Formula; Symmetry; Case; Theory; Remark; Result
SiBrCH3 adsorbed on Si-terminated ZrSi2(021) (axes c < a < b); -; -; r²SCAN+rVV10//rev-vdW-DF2; the same calculation in rev-vdW-DF2 missed its lab check; E_f (vs. CH4(g), SiH4(g), HBr(g), H2(g)) -1.66 eV
thermal ALD of MoSi2 on Mo/Si-terminated tetragonal MoSi2(110) from Mo(N(CH3)2)4, then SiH3Cl; -; doses: 10 Pa for 2 s then 100 Pa for 10 s, with 5 s purges; a mean-field microkinetic model on RPBE//rev-vdW-DF2 (worse than guessing on published processes); "this model missed its lab check; growth from the precursor alone may be false; the model has no sink for the precursor's carbon, so any that stays limits growth; some by-products' volatility is assumed; saturation is unsure, as dense layers rebuild the surface; no growth of MoSi2; that may be false, as this functional puts deposition too far uphill"; "net Mo growth per cycle at 100 °C 0.00 atoms/nm²; net Si growth per cycle at 100 °C 0.00 atoms/nm²; net Mo growth per cycle at 200 °C 0.00 atoms/nm²; net Si growth per cycle at 200 °C 0.00 atoms/nm²; net Mo growth per cycle at 300 °C 0.00 atoms/nm²; net Si growth per cycle at 300 °C 0.00 atoms/nm²"
Si28B6P4O75 glass (a borophosphosilicate with Si, B and P in the atomic proportions 14:3:2); -; reaction B-O + HBr → B-Br + H-O of one molecule with one B-O bond, single site picked for low TS energy, d(B–O) = 1.38 Å, attacked B coordination 3 O, leaving O coordination 1 B + 1 Si, ∠B–O–Si = 127°; r²SCAN+rVV10; "not checked against measurements; the glass is a bond-switching model"; energy of the pre-reaction complex relative to the gas-phase molecule and the bare glass -0.54 eV
θ-Al2O3; C2/m; Ru migration by the interstitial mechanism, path: the lowest for long-range travel along one line, charge +1; PBEsol; "the supercell may bias an open shell's anisotropy; not checked against measurements"; "lowest eigenvalue of the saddle-point elastic dipole tensor relative to the orientation-averaged ground state (positive for lattice expansion) -0.7 eV; second-largest eigenvalue of the migration dipole tensor P_sad − ⟨Pgs⟩, ground state averaged over its orientations, positive sign for dilation 1.9 eV; largest principal value of the saddle-point elastic dipole tensor relative to the orientationally averaged ground-state dipole tensor (positive for lattice expansion) 7.4 eV"
wz-Zn0.67Mg0.33O with Sc and compensating vacancies on 12.5% and 6.25% of the cation lattice sites, respectively; -; 0 GPa, Zn23Mg16Sc6O48 quasirandom supercell, single configuration, one polar domain; LDA; not checked against measurements; "e31 -0.44 C m⁻²; e15 -0.33 C m⁻²; substrate-clamped piezoelectric coefficient (e31,f) -4.22 C m⁻²"
IrCl3 + SiH2Cl2 → IrH(SiHCl2)Cl3 (gas phase, oxidative addition); -; -; PBE0-D3(BJ)//ωB97X-D3(BJ); "the same calculation in ωB97M-V missed its lab check on activation energies; strong spin-orbit coupling is left out"; relative enthalpy of the triplet transition state for step 1 of 2 at 298 K (separated reactants = 0) -36.0 kJ/mol
HF-assisted hydrolysis of the Si–Cl bond in Si(OH)3-Cl in aqueous solution; -; 3 more waters included explicitly, 1 mol dm⁻³ etchant, proceeds directly with no adduct; DLPNO-CCSD(T)/CBS//B3LYP-D4 plus ωB97M-V/SMD solvation; this method missed its lab check; ΔGRC relative to isolated reactants (T = 25 °C) 22.7 kJ/mol
ZrSiO4; I41/amd; La on Zr's site next to a vacancy of O, in its lowest form at each charge; HSE06; not checked against measurements; "V_rel (q = -2, EF = VBM) 15.0 Å³; Ω_rel for q = -2 with EF at the conduction-band minimum 6.2 Å³"
gas-phase dissociation SnH3(hmds)⁻ → SnH3⁻ + hmds; -; hmds: bis(trimethylsilyl)amido; ωB97M-V//ωB97X-D3(BJ); not checked against measurements; dissociation energy (T = 0 K) 1.67 eV
amorphous In-Ga-O with In:Ga = 2:1; -; "O atom (bonded to 2 In and 1 Ga; 2.48 Å from the defect) at an O vacancy (charge +2; the missing O was bonded to 4 In; nearest metals In at 2.3 Å, In at 2.3 Å, In at 2.5 Å, In at 2.7 Å and Ga at 3.8 Å)"; r2SCAN; "such values missed their lab check; a learned potential made the glass"; "C_Q(¹⁷O) 5.21 MHz; quadrupolar asymmetry parameter ηQ 0.87"
a Ge vacancy near the interface of HfO2 on Ge(001); -; 3.2 Å into the Ge from interface 1, the upper (001) face of Ge against HfO2, at a site bonded to 4 Ge; HSE06; "one site in one model; one charge is only metastable; includes a wider rearrangement of the stack; an unsure charge correction; this method missed its lab check"; "defect level for the vertical transition from charge +4 to +3, measured from the germanium valence band edge -0.02 eV; ionic relaxation energy in charge state +3 after a vertical transition from charge state +4 0.13 eV; defect level for the vertical transition from charge +3 to +4, measured from the germanium valence band edge -0.32 eV; ionic relaxation energy in charge state +4 after a vertical transition from charge state +3 0.17 eV; ΔQ = (Σ mi ΔR_i²)^½ between charge states +4 and +3 3.3 amu^½ Å"
the reaction Hf(CH3)2* + H* → Hf(CH3)* + CH4* on Hf/N-terminated HfN(100); -; -; harmonic transition-state theory on r²SCAN+rVV10//rev-vdW-DF2; "the same calculation in rev-vdW-DF2 missed its lab check on barriers; only an estimate, as no saddle converged"; "log10 k_fwd (s⁻¹ per site, unit coverages) at 200 °C -4.2; log10 k_fwd (s⁻¹ per site, unit coverages) at 300 °C -0.9; log10 k_fwd (s⁻¹ per site, unit coverages) at 400 °C 1.5; log10(k_rev/s⁻¹) at 300 °C, per site at unit coverages 10.6"